Simulation summary

[r²SCAN+D3(BJ)-ATM] ordered LaAs0.5Sb0.5 (P63/mmc, hexagonal), neutral missing Sb atom (VSb), 32-atom cell, μi = μi(pure element): formation energy = 3.30 eV